First-principles data

Formula & Case & Theory & Remark & Lower bound of the base-10 logarithm of the relative uptake rate on hydrogen-terminated SiGe versus SiO$_2$ at 150 °C & Lower bound of the base-10 logarithm of the relative uptake rate on hydrogen-terminated SiGe versus SiO$_2$ at 250 °C & Lower bound of the base-10 logarithm of the relative uptake rate on hydrogen-terminated SiGe versus SiO$_2$ at 350 °C & log10 relative uptake rate on H-terminated SiGe vs. SiO$_2$ at 150 °C (upper limit) & log10 relative uptake rate on H-terminated SiGe vs. SiO$_2$ at 250 °C (upper limit) & log10 relative uptake rate on H-terminated SiGe vs. SiO$_2$ at 350 °C (upper limit) \\
\hline
H:Si$_{0.5}$Ge$_{0.5}$(100)-2×1 (one H per dimer atom) vs a-SiO$_2$ (4.1 OH nm⁻²) & initial uptake of RuO4 with no inhibitor, precursor supplied at 10 Pa & transition-state theory on optB88-vdW//r2SCAN+rVV10 (no better than guessing on published processes) & r2SCAN+rVV10 missed its lab check on sticking probabilities; first steps on ideal surfaces, not a film's selectivity; one patch of a glass that a learned potential made; the limits are for a further step that takes 1 s or no time; the slab has a lower form; this approach missed its lab check on selectivity & 10.1 & 9.0 & 8.1 & 22.2 & 21.0 & 20.1 \\